NaHf5S8 (space group P2/m, no. 10) by DFT (r2SCAN) → rigidity modulus 34 GPa, Young's modulus E 84 GPa
Hf4Nb2Pt6In4SnSb (space group C2) by DFT (r2SCAN) → rigidity modulus 62 GPa, Young's modulus E 165 GPa